At the HSE06 level, EuAgAl3 [I4mm] shows a net magnetic moment μ of 1.42 Bohr magnetons per atom.